Computed values

r2SCAN+rVV10 gives the reaction Si-OH + CH3OH → Si-OCH3 + H2O of one molecule with one Si-OH bond in amorphous SiO2 (OH/Si = 1/6, modeled as Si36O75H6) (at one 1.61 Å bond picked as typical, with the attacked Si bonded to 4 O, and the leaving O to 1 H and 1 Si at an angle of 122° to the bond, before the molecule comes) (remark: the glass is a bond-switching model) a Bader charge of the attacked Si of 3.26 e and a Bader charge of the leaving O of -1.46 e.